Simulation summary

| compound | functional | remark | result |
|---|---|---|---|
| trigonal Se(10-10) on top of hexagonal MoSe$_2$(0001) | r²SCAN+rVV10 | - | work of separation 0.264 J m⁻²; minimum distance across the interface d$_{min}$ 3.33 Å; interfacial dipole shift -0.0451 eV |
| P21/c BaO2H2(10-1) on P-3m1 CaMg2Sb2(0001) | r²SCAN+rVV10 | - | work of separation 1.05 J m⁻²; minimum distance across the interface d$_{min}$ 1.99 Å; interfacial dipole shift -2.30 eV |
| cubic MgAu(110) on top of cubic Cs(110) | r²SCAN+rVV10 | - | work of separation 0.737 J m⁻²; minimum distance across the interface d$_{min}$ 3.41 Å; work function difference (film minus the substrate) 2.05 eV |
| cubic RbAu(110) on top of tetragonal CuGaS$_2$(101) | r²SCAN+rVV10 | - | work of separation 0.873 J m⁻²; minimum distance across the interface d$_{min}$ 2.44 Å; interfacial dipole shift -2.96 eV |
| Pm-3m PrHg(100) on Pm-3m CsPbBr3(100) | r²SCAN+rVV10 | this method failed a lab check: work of separation | work of separation 1.80 J m⁻² |
| cubic Li(100) on top of cubic ZrN(100) | r²SCAN+rVV10 | - | work of separation 1.50 J m⁻²; minimum distance across the interface d$_{min}$ 1.98 Å; work function difference (film minus the substrate) 0.903 eV |
| Fm-3m Cu(100) on P21 HfZrO4(001) [ferroelectric hafnia (100)] | r²SCAN+rVV10 | this method failed a lab check: work of separation | work of separation 1.16 J m⁻² |
| cubic Fe$_3$Al(100) on top of cubic TmMg(100) | r²SCAN+rVV10 | - | work of separation 3.22 J m⁻²; minimum distance across the interface d$_{min}$ 2.59 Å; work function difference (film minus the substrate) 0.820 eV |
| tetragonal NbIr(101) on top of orthorhombic RuB$_2$(001), coincidence cell 2 | r²SCAN+rVV10 | - | work of separation 4.20 J m⁻²; minimum distance across the interface d$_{min}$ 2.16 Å; work function difference (film minus the substrate) 0.676 eV |
| cubic NbN(100) on top of orthorhombic BaTiO$_3$(100) | r²SCAN+rVV10 | this method failed a lab check: work of separation | work of separation 1.80 J m⁻² |
| hexagonal Mg(10-10) on top of cubic LaMg$_3$(110), coincidence cell 2 | r²SCAN+rVV10 | - | work of separation 1.48 J m⁻²; minimum distance across the interface d$_{min}$ 2.88 Å; work function difference (film minus the substrate) 0.0159 eV |
| tetragonal KN$_3$(001) on top of cubic Cu$_2$O(110) | r²SCAN+rVV10 | - | work of separation 0.448 J m⁻²; minimum distance across the interface d$_{min}$ 1.86 Å; interfacial dipole shift -1.16 eV |
| R-3m CuInO2(01-12) on P63mc CdS(10-10) | r²SCAN+rVV10 | - | work of separation 0.697 J m⁻²; minimum distance across the interface d$_{min}$ 2.31 Å; interfacial dipole shift -0.413 eV |
| Fm-3m Rh(111) on P63/mmc Ru(0001) | r²SCAN+rVV10 | - | work of separation 5.88 J m⁻²; minimum distance across the interface d$_{min}$ 2.65 Å; work function difference (film minus the substrate) 0.0834 eV |
| cubic HfIr$_3$(100) on top of trigonal BaSb$_2$O$_6$(10-12), coincidence cell 2 | r²SCAN+rVV10 | this method failed a lab check: work of separation | work of separation 2.63 J m⁻² |
| Ibam Ba2ZnAs2(010) on P2/c MgWO4(010) | r²SCAN+rVV10 | - | work of separation 0.966 J m⁻²; minimum distance across the interface d$_{min}$ 2.73 Å; interfacial dipole shift -0.775 eV |
| tetragonal TiH$_2$(101) on top of cubic TaN(100) | r²SCAN+rVV10 | - | work of separation 1.88 J m⁻²; minimum distance across the interface d$_{min}$ 1.96 Å; work function difference (film minus the substrate) 1.17 eV |
| cubic YN(100) on top of hexagonal AlN(10-10) | r²SCAN+rVV10 | - | work of separation 1.64 J m⁻²; minimum distance across the interface d$_{min}$ 2.00 Å; interfacial dipole shift -1.66 eV |
| Au(001) deposited on MoC(10−10) | r²SCAN+rVV10 | - | work of separation 2.70 J m⁻²; work of adhesion (capped at twice the metal surface energy) 2.70 J m⁻²; θ$_c$ 20.5 degrees; interfacial distance 1.95 Å |
| Pd(001) deposited on C-terminated W$_2$C(110) | r²SCAN+rVV10 | - | work of separation 3.50 J m⁻²; work of adhesion (capped at twice the metal surface energy) 3.50 J m⁻²; θ$_c$ 48.1 degrees; interfacial distance 1.73 Å |
| P63/mmc CuS(0001) on Fm-3m Cu(111) | r²SCAN+rVV10 | - | work of separation 1.74 J m⁻²; minimum distance across the interface d$_{min}$ 2.31 Å; work function difference (film minus the substrate) 0.774 eV |
| tetragonal FePd(100) on top of tetragonal CuGaS$_2$(110) | r²SCAN+rVV10 | this method failed a lab check: work of separation | work of separation 1.80 J m⁻² |
| cubic Al(100) on top of orthorhombic PbBi$_2$S$_4$(001) | r²SCAN+rVV10 | this method failed a lab check: work of separation | work of separation 0.884 J m⁻² |
| rhombohedral CaSnO$_3$(01-12) on top of cubic CaF$_2$(110) | r²SCAN+rVV10 | - | work of separation 1.09 J m⁻²; minimum distance across the interface d$_{min}$ 2.06 Å; interfacial dipole shift 0.708 eV |